Computed values

r2SCAN+rVV10 gives the reaction As-As + HCl → As-Cl + H-As of one molecule with one As-As bond in vitreous As2Se3 (one bond chosen as typical (2.48 Å), attacked As coordinated by 2 Se and 1 As, leaving As by 2 Se and 1 As, angles to the bond 97°, 102°) (remark: barely checked against measurements; a learned potential made the glass; probably about 0.2 eV too low, to judge by coupled cluster on molecules; the attacked bond doesn't fully break) an E(TS) − E(free molecule) − E(empty glass) of 1.14 eV and an ETS − E(lowest state of the molecule beside the bond) of 1.35 eV.